Calculated properties

Task: estimate the r2SCAN+rVV10 result for the 121Sb Mössbauer spectrum of C2H12F5N6Sb (C2/m).
Answer: δ(Sb) relative to InSb -4.78 mm/s, Sb quadrupole coupling constant 15.58 mm/s, Vzz(Sb) -35.5 ×10²¹ V/m² and ηQ(Sb) 0.04

Q: What does r2SCAN+rVV10 give for the 121Sb Mössbauer spectrum of TiSbS3 (Pnma)?
A: The δ(Sb) relative to InSb is -5.37 mm/s, the Sb quadrupole coupling constant is 9.82 mm/s, the Vzz(Sb) is -22.4 ×10²¹ V/m² and the ηQ(Sb) is 0.25.